First-principles data

Crystal; Symmetry; Method; Computed DD-RSH-CAM Eg(min. direct) − Eg(fundamental) [eV]
chalcopyrite As₂BeGe; -; DD-RSH-CAM with spin-orbit coupling; 0.38
O₃Te; Pnma; DD-RSH-CAM with spin-orbit coupling; 0.02
CaHfO₃; R3c; DD-RSH-CAM with spin-orbit coupling; 0.05